First-principles data

C8H5ClN2O2 (space group P21/c) / r2SCAN+rVV10 / distance to the next valence band 0.00 eV
Tl2AsF5 (space group Cmcm, #63) / r2SCAN+rVV10 / distance to the next valence band 0.04 eV
Tl2Ba(SeO3)2 (space group R-3m, #166) / r2SCAN+rVV10 / distance to the next valence band 0.16 eV
ScIn(BO3)2 (space group R-3, #148) / DFT-r2SCAN / distance to the next valence band 0.28 eV
K2Pb2O3 (space group I213, #199) / DFT-r2SCAN / distance to the next valence band 1.43 eV
NaTlBe2F6 (space group C2/c, #15) / DFT-r2SCAN / distance to the next valence band 0.00 eV
Ag3VSe3S (space group R3m, #160) / r2SCAN+rVV10 / distance to the next valence band 0.06 eV
Rb2Cd2TeO6 (space group C2/m, #12) / DFT-r2SCAN / distance to the next valence band 0.09 eV
Aurivillius-phase BaBi2Ta2O9 (space group I4/mmm, #139) / DFT-r2SCAN / distance to the next valence band 0.00 eV
breyite (CaSiO3) (space group P-1, #2) / DFT-r2SCAN / distance to the next valence band 0.10 eV
ordered LaI0.5Cl2.5 (space group Pm, #6) / r2SCAN+rVV10 / distance to the next valence band 0.00 eV
ordered In0.25Ga0.75N (space group Cm, #8) / DFT-r2SCAN / distance to the next valence band 0.03 eV
Tl6HgBr8 (space group R-3, #148) / r2SCAN+rVV10 / distance to the next valence band 0.05 eV
BaPaPO2 (space group P4mm, #99) / DFT-r2SCAN / distance to the next valence band 0.00 eV
Na4SnO3 (space group Cc, #9) / DFT-r2SCAN / distance to the next valence band 0.45 eV
K2SbClF6 (space group P1, #1) / DFT-r2SCAN / distance to the next valence band 0.12 eV
Ba3Te2F2 (space group C2/m, #12) / r2SCAN+rVV10 / distance to the next valence band 0.19 eV
CsYI4 (space group C2/c, #15) / r2SCAN+rVV10 / distance to the next valence band 0.00 eV
Sr2Ge2S5 (space group P21/c) / DFT-r2SCAN / distance to the next valence band 0.00 eV
SrWON2 (space group Pmc21, #26) / DFT-r2SCAN / distance to the next valence band 0.00 eV
Ti3TeO8 (space group P1, #1) / DFT-r2SCAN / distance to the next valence band 0.58 eV
WMoSeS3 (space group P3m1, #156) / r2SCAN+rVV10 / distance to the next valence band 0.10 eV
BaAlPbH (space group P3m1) / r2SCAN+rVV10 / distance to the next valence band 0.00 eV
Cs3ScV2O8 (space group P-3m1, #164) / DFT-r2SCAN / distance to the next valence band 0.00 eV